| compound | symmetry | theory | remark | ΔE_mix vs. Fd3̄m Lu₂Ti₂O₇ and Fd3̄m Lu₂Zr₂O₇ [meV per atom] |
|---|---|---|---|---|
| Lu₄Zr₃TiO₁₄ | R3̄m | DFT-HSE06 | doubtful: it includes the strain energy of another functional's geometry | 2.611 |
| Lu4ZrTi3O14 | R-3m | MACE-MPA-0 (machine-learned potential) | doubtful: the cell and its end members may not have kept one structure | -1.944 |